interstitial O near the interface of orthorhombic Hf0.5Zr0.5O2(100) on amorphous SiO2, 4.8 Å into the amorphous SiO2 from interface 1, bonded to 2 Si at charge 0, bonded to 2 Si at charge -2; HSE06 (remark: one site in one model; the defect moves or rebonds away from this site; its depth differs with its charge; this method missed its lab check); CTL (0/-2) relative to the o-Hf0.5Zr0.5O2 VBM: 3.21 eV; adiabatic (0/-2) trap level below the orthorhombic Hf0.5Zr0.5O2 conduction band: 2.35 eV; (0/-2) charge transition level above the a-SiO2 VBM: 3.81 eV; depth of the (0/-2) defect level below the conduction band edge of amorphous SiO2: 3.66 eV
prereaction adduct in the vapor-phase silylation CuI + SiHCl3 → Cu(SiCl3) + HI, multiplicity: singlet; ωB97M-V//ωB97X-D3(BJ) (remark: not checked against measurements); ΔH_298 with respect to the isolated reactants: -65.8 kJ/mol
a shorted capacitor of polar (Pca21) Hf0.5Zr0.5O2 (111) between Pt(111) electrodes, 6 cation planes thick, ordered alloy, fcc Pt strained to fit the film, abrupt single-domain model, polarization counted from cubic fluorite, with 1/2 N added for each outermost cation at its top interface, polarized toward the top interface; PBEsol with a finer k-mesh on r²SCAN+rVV10 geometries (remark: the same calculation in HSE06 missed its lab check; an electrode reconstructed); Schottky barrier for electrons ΦBn (P away from the contact): 2.10 eV; electron Schottky barrier height with polarization pointing toward the interface: 1.84 eV; hole barrier Φh at the interface with negative bound polarization charge: 1.95 eV; p-type Schottky barrier with polarisation pointing towards the interface: 2.21 eV
a bilayer of ZrSSe (S-Zr-Se from the bottom) in AbC AcB stacking, sites lettered from the bottom, anions in capitals; HSE06 on r²SCAN+rVV10 geometries (remark: not checked against measurements); valence-band maximum (VBM) at Γ vs. vacuum above the slab: -6.471 eV; contribution of layer 1 from the bottom to the valence band maximum: 26 %; contribution of layer 2 from the bottom to the valence band maximum: 74 %; M-valley conduction band edge Ec relative to the vacuum level on the upper side: -5.060 eV; projected weight of the lowest-energy conduction band state on layer 1 from the bottom: 68 %; projected weight of the lowest-energy conduction band state on layer 2 from the bottom: 32 %
splitting of surface-bound SiH3N(CH3)2 into surface-bound SiH2N(CH3)2 and one hydrogen adatom on the Si termination of C54-TiSi2(111) precovered with C6H6 at an areal density of 1.7 nm⁻², surface cell area 1.82 nm²; harmonic transition-state theory on RPBE//rev-vdW-DF2 (remark: any barrier to entering the layer is left out; may be too fast, as any rise to the separated fragments isn't counted); decadic logarithm of the reactive sticking coefficient at 300 °C in the absence of blocking by the layer: -5.6
amorphous indium-zinc oxide (1:3 In:Zn), O atom (bonded to 5 Zn; to 4 Zn without the defect; 3.18 Å from the defect) at interstitial H (charge -1; as H on metal; nearest metals Zn at 1.6 Å, In at 1.9 Å, Zn at 2.7 Å, Zn at 3.0 Å and Zn at 3.1 Å); LAK on r²SCAN geometries (remark: such values missed their lab check; a learned potential made the glass; usually not the lowest form at this charge); ¹⁷O C_Q: -2.39 MHz
α-quartz silica, Sn on the Si site neighboring P on the Si site (Sn_Si–P_Si), charge 0, spin 1/2, about C1 symmetry, nucleus: O with 1 P at 1.49 Å and 1 Sn at 2.17 Å, 2.17 Å from the atom with the most spin; r²SCAN on HSE06 geometries (remark: in a test radical the isotropic part was over 25% off the all-electron value); ¹⁷O isotropic hyperfine coupling constant: -150 MHz; axial component of the ¹⁷O hyperfine tensor, (A∥ − A_iso)/2: -19.6 MHz
gaseous TaH2F3, name: trifluorodihydridotantalum; G0W0@ωB97X-D3(BJ)//ωB97X-D3(BJ) (remark: not checked against measurements); binding energy of the occupied level numbered 1 from the HOMO, degenerate sets counted once: 12.0 eV; binding energy of the occupied level numbered 2 from the HOMO, degenerate sets counted once: 13.4 eV; binding energy of the occupied level numbered 3 from the HOMO, degenerate sets counted once: 15.5 eV; binding energy of the occupied level numbered 4 from the HOMO, degenerate sets counted once: 15.7 eV; binding energy of the occupied level numbered 5 from the HOMO, degenerate sets counted once: 16.2 eV; binding energy of the occupied level numbered 6 from the HOMO, degenerate sets counted once: 16.5 eV
interstitial O near the interface of amorphous HfO2 on amorphous In3GaZn2O8, 5.4 Å into the amorphous In3GaZn2O8 from interface 2, bonded to 2 O at charge +2, bonded to 2 In + 1 Zn at charge -2; HISS (remark: one site in one model; includes a wider rearrangement of the stack; the defect moves or rebonds away from this site; not converged with the cell's size; its depth differs with its charge; the same calculation in HSE06 missed its lab check); effective U for charge state 0: 1.19 eV; effective U for charge state -1: -0.90 eV
amorphous In-Zn oxide (In:Zn = 1:2), O atom (bonded to 2 In and 2 Zn at 1.95 to 2.21 Å), defect-free, quenched sample 3; r2SCAN (remark: such values missed their lab check; a learned potential made the glass); ¹⁷O C_Q: -1.43 MHz; electric-field-gradient (EFG) asymmetry η: 0.71
NH2/NH-terminated amorphous Si3N4 (4.3 NH2/nm², 4.3 NH/nm²), band of the bend of NH bonded to Hf and Si (one mode per cell) at the reacting site after the step N-H* + Hf(NMe2)4 → N-Hf(NMe2)3* + HNMe2, cell area 1.2 nm²; r²SCAN+rVV10 (remark: not checked against measurements; one small patch, and a learned potential made the glass; the product may have lower forms); integrated IR absorption intensity per cell, polarised along the surface normal: 35 km/mol
SiON wet-etch step in which H2F3⁻ cleaves the Si-N bond of the model cluster Si(OSiH3)(NH2)2-NHSiH3 in water, 3 additional explicit water molecules, 1 M etchant, associative mechanism; PBE0-D3(BJ)/SMD//B3LYP-D4 (remark: this method missed its lab check; the change with temperature is unreliable; probably overstates the barrier, as another protonated group would leave first; ωB97M-V's Si-N barriers are far below those from measured etch rates); lg(k/s⁻¹) per bond from Eyring theory at 80 °C and c(etchant) = 1 mol/L: 4.3
4H-silicon carbide [#186], Si-on-C antisite neighboring Mg on the Si site (Si_C–Mg_Si), on the quasi-cubic site of C and the quasi-cubic site of Si, net spin 0 μB at charge 0 and 1 μB at charge -1; HISS + one-dimensional multiphonon theory with HSE06 coupling (remark: other routes probably dominate; such values missed their lab check badly, and real capture can be far faster); direct nonradiative multiphonon hole capture cross section at room temperature, initial charge state -1: 7.8e-22 cm²
germanium telluride (GeTe) [#160], polar rhombohedral structure, uniaxial tension along [2-1-13], other stresses relaxed; r2SCAN; elastic modulus E in the small-strain limit: 28.2 GPa
aqueous cleavage of the Si-Si bond of Si(OH)-Si at a corner of a ten-atom cage cut from silicon and capped with H, as on a (111) face (a cluster model of silicon) by F⁻ with NH4⁺, extra explicit H2O: 3, etchant: 1 mol/L, preassociated, mechanism: associative; ωB97M-V/C-PCM//B3LYP-D4 (remark: this method missed its lab check; the change with temperature is unreliable); log10 of the pseudo-first-order Eyring rate constant per bond in s⁻¹ at 80 °C and 1 mol/L preassociated etchant: 1.3
a-In–Ga–Zn–O with cation ratio In:Ga:Zn = 2:1:1, Zn atom (neighbours O at 1.82, 1.95, 2.01 and 2.12 Å; nearest metal Ga at 2.83 Å; 3.87 Å from the defect) at interstitial H (charge +1; as a hydroxyl; nearest metals Zn at 2.5 Å, In at 2.5 Å, Ga at 2.7 Å, In at 2.7 Å and In at 2.9 Å); LAK ΔSCF on r²SCAN geometries (remark: not checked against measurements; a learned potential made the glass; includes a lasting rearrangement of the glass; without the cell's charged background, about 0.2 eV higher per unit of positive charge); Zn 2p core-level binding energy shift relative to the Zn average in the defect-free film: -0.05 eV
one Cd atom on a free-standing octahedral (1T) PtSe2 monolayer missing one Se atom from the upper face and a nearest Se atom from the lower face; r²SCAN+rVV10 (remark: this method missed its lab check); depth of the deepest binding site below the free-atom energy (positive if bound): 1.81 eV; ΔETS for atom permeation, referenced to the gas-phase atom: -0.84 eV; energy relative to bulk Cd at its deepest site: -0.49 eV; formation energy of the pass-through transition state, referenced to bulk Cd: 0.49 eV; lowest-energy-site energy with respect to an adatom on the pristine monolayer: -1.52 eV; saddle-point energy for permeation through the sheet, relative to an adatom on the pristine sheet: -0.55 eV
Ni substituting for Cu at the Σ5 (310)[001] symmetric tilt grain boundary in θ-CuAl2, solute coverage of 1.1 nm⁻²; r2SCAN (remark: may include another fault beside the boundary); shortest nickel-aluminum distance: 2.32 Å; shortest nickel-copper distance: 2.37 Å; QTAIM (Bader) atomic charge of the Ni solute: -3.03 e; extra boundary-normal displacement of the grains compared with the clean boundary (positive = expansion): -0.02 Å
[Ge(C2H4O2)(OH)4]²⁻ in aqueous solution, octahedral, singlet, ligand bound by 2 alcohol O; ligand, in any protonation state: ethylene glycol; ωB97M-V/SMD//B3LYP-D4 with no outer waters; lowest Wiberg bond order from Ge to the ligand's alcohol O: 0.51; highest Wiberg bond order from Ge to the ligand's alcohol O: 0.52; WBI_min(Ge–OH): 0.54; maximum germanium–hydroxide bond order (Wiberg): 0.56
fluorinated (-111) surface of monoclinic HfO2 with 18.3 F atoms per nm², N atom (bonded to 2 C and Hf; one of 3 alike) of intact adsorbed Hf(NEtMe)4, coverage 0.76 × 10¹⁴ cm⁻²; r²SCAN ΔSCF on r²SCAN+rVV10 geometries (remark: not checked against measurements; the surface is metastable, as it has a lower form; a bond of the surface opens); binding-energy offset of the N 1s photoemission line from that of N bonded to one Hf and 2 C in Hf(NMeEt)4 gas: 0.96 eV; initial-state N 1s CLS (ref. N bound to 2 C and Hf in TEMAH gas): 1.77 eV; N 1s final-state shift vs. N bonded to 2 C and Hf in TEMAHf vapor: -0.81 eV
amorphous gallium-zinc oxide (1:5 Ga:Zn), O atom (neighbours Zn at 1.83 Å (which has 3 O), Zn at 1.89 Å (5 O), Zn at 1.94 Å (4 O); 3.22 Å from the defect) at an O vacancy (charge +2; the missing O was bonded to 4 Zn; nearest metals Zn at 2.3 Å, Zn at 2.7 Å, Zn at 2.8 Å, Zn at 3.4 Å and Zn at 3.7 Å), 1 eV broadening, energies calibrated against the measured ZnO peak; r²SCAN with a full core hole (remark: not checked against measurements; a learned potential made the glass); O K-edge absorption cross section at the 1st of 3 peaks: 0.89 Mb; σ_peak (O K-edge, 2nd of 3 peaks): 0.55 Mb; O K-edge XANES peak cross-section (peak 3 of 3): 0.43 Mb
Si-H bond of Si(SiH3)2(OH)-H, a model cluster for silicon, oxidized by aqueous H2O2 in the presence of HCl, 3 extra explicit H2O, preassociated etchant at 1 mol/L, multistep oxidation; ωB97M-V/SMD//B3LYP-D4 (remark: this method missed its lab check); free energy of the pre-reaction complex with respect to the isolated reactants at 25 °C: 20.4 kJ/mol; activation free energy ΔG‡ from the isolated reactants to TS1 at 25 °C (H transfer with formation of the Si-O bond): 40.3 kJ/mol; Gibbs free energy of the first intermediate (adduct) relative to the separated reactants at 25 °C: 40.3 kJ/mol; G_rel of the 2nd TS (H transfer, 25 °C, reference: reactants at infinite separation): 47.5 kJ/mol; Gibbs free energy of the second intermediate (adduct) relative to the separated reactants at 25 °C: 37.1 kJ/mol; Gibbs energy of the third transition state relative to the separated reactants (H-O forms, Si-H breaks, O-O breaks and 3 H transfers, 25 °C): 104.8 kJ/mol
a-In–Ga–Zn–O with cation ratio In:Ga:Zn = 5:1:3, Zn atom (bonded to 4 O and 1 H; to 4 O without the defect; 1.77 Å from the defect) at an O vacancy holding one H (charge -1; as H on metal; the missing O was bonded to 2 In and 2 Zn; nearest metals Zn at 1.7 Å, Zn at 2.0 Å, In at 2.3 Å, In at 2.4 Å and Ga at 3.5 Å); r2SCAN (remark: such values missed their lab check; a learned potential made the glass; it may ionize in a larger cell; metals trap two of the electrons, and in HSE06 such forms are almost never as stable as charge +1); zinc-67 quadrupolar coupling C_Q: 21.6 MHz; electric-field-gradient (EFG) asymmetry η: 0.15
amorphous InGaZnO4, O atom (bonded to 2 In and 2 Ga; 2.76 Å from the defect) at an O vacancy holding one H (charge -1; as H on metal; the missing O was bonded to 3 In and 1 Zn; nearest metals In at 2.1 Å, In at 2.1 Å, In at 2.4 Å, Zn at 2.4 Å and Zn at 3.0 Å); LAK on r²SCAN geometries (remark: such values missed their lab check; a learned potential made the glass; it may ionize in a larger cell; metals trap two of the electrons, and in HSE06 such forms are almost never as stable as charge +1); ¹⁷O C_Q: 3.02 MHz
amorphous indium-gallium oxide (1:5 In:Ga), Ga atom (bonded to 4 O; to 5 O without the defect; 3.94 Å from the defect) at interstitial H (charge -1; as a hydroxyl; nearest metals Ga at 2.6 Å, In at 2.7 Å, Ga at 2.8 Å, Ga at 2.9 Å and Ga at 3.2 Å); r2SCAN (remark: such values missed their lab check; a learned potential made the glass; metals trap two of the electrons, and in HSE06 such forms are almost never as stable as charge +1; includes a lasting rearrangement of the glass); gallium-71 quadrupolar coupling C_Q: -31.7 MHz; electric-field-gradient (EFG) asymmetry η: 0.78
wurtzite GaN [P63mc], Si on Ga's site next to Zn on Ga's site, charge 0, C1 symmetry, atom: the defect's Si, with 4 N as neighbours; r2SCAN; highest local vibrational mode (LVM) frequency with only this atom allowed to move: 567 cm⁻¹; ν̃_E (intermediate-stiffness axis, all other atoms fixed): 530 cm⁻¹; lowest principal Einstein frequency of the atom with the rest of the lattice held fixed: 521 cm⁻¹
amorphous Ga-Zn oxide (Ga:Zn = 2:1), O atom (bonded to 2 Ga and 1 Zn; 2.68 Å from the defect) at an O vacancy holding one H (charge -1; as H on metal; the missing O was bonded to 3 Ga; nearest metals Ga at 1.5 Å, Ga at 2.0 Å, Zn at 2.7 Å, Ga at 2.8 Å and Zn at 3.4 Å); LAK on r²SCAN geometries (remark: such values missed their lab check; a learned potential made the glass; metals trap two of the electrons); ¹⁷O C_Q: 4.71 MHz
one adsorbed Pd atom on an Re(0001) substrate; transition-state theory on r²SCAN+rVV10 (remark: this method missed its lab check on barriers); k_hop per path along the easiest direction (T = 25 °C): 1.8e+06 s⁻¹; k_hop per path along the easiest direction (T = 100 °C): 3.2e+07 s⁻¹; k_hop per path along the easiest direction (T = 250 °C): 8.1e+08 s⁻¹; k_hop per path along the easiest direction (T = 400 °C): 4.9e+09 s⁻¹
chlorinated α-Al2O3(0001), with 5.1 terminal Cl and 5.1 bridging OH per nm², C atom (in C4H10AlO; bonded to 3 H and C; 1.4 Å above the adsorbate-free surface's top heavy atom) of the adsorbed product of the step O-H* + AlMe2(OiPr) → O-AlMe(OiPr)* + CH4, coverage 0.73 × 10¹⁴ cm⁻²; HSE06 ΔSCF on r²SCAN+rVV10 geometries (remark: not checked against measurements; the product may have lower forms); C 1s ΔBE relative to C bound to 3 H and C in gas-phase DMAI: 0.54 eV
interstitial Y in amorphous LaAlO3, charge state +2, EF at midgap, averaged over the lowest-energy site of each cell; DD-PBE0 on r²SCAN geometries (remark: not checked against measurements; a learned potential made the glass; charge or spin leaves the guest in some cells); formation energy with μ_Y set to the energy of an isolated Y atom: -7.37 eV
reaction HI* → H* + I* on Al/Cu-terminated η2-CuAl(001) (axes b < c < a); rev-vdW-DF2 (remark: this method missed its lab check; the saddle is mainly another motion than the bond's breaking); activation energy from the adsorbed reactant: 0.07 eV; TS energy vs. gas-phase reactant: -0.31 eV
substitutional platinum on an ruthenium site in a-Ru50Ti50, mean of the per-site values; r2SCAN (remark: not checked against measurements; a learned potential made the glass); E_sub (vs. bulk Pt and bulk Ru): -0.92 eV